Simulation summary

[PBE0-D3(BJ)/SMD//B3LYP-D4] Si–H bond cleavage in SiH3-H by F⁻ in aqueous solution, 3 additional explicit water molecules, 1 M etchant, associative mechanism (remark: this method missed its lab check; the change with temperature is unreliable): log10(k_Eyring/s⁻¹) per bond at 80 °C with 1 mol/L etchant = -3.2
[ωB97M-V/C-PCM//B3LYP-D4] aqueous cleavage of the Si-O bond of Si(OSi(OH)3)F2-OSi(OH)3 (a cluster model of SiO2) by HF with H3O⁺, 1 M pre-complexed etchant, +3 explicit H2O, associative route (remark: this method missed its lab check; the change with temperature is unreliable): log₁₀(k_TST/s⁻¹) per bond (80 °C, [preassociated etchant] = 1 M) = 3.1